First-principles data

LDA gives Pb2STe (R-3m) (R-3m order with 38% unlike pairs) (remark: doubtful: it includes the strain energy of another functional's geometry) an energy relative to the R-3m ordering with 25% unlike pairs of -0.299 meV atom⁻¹.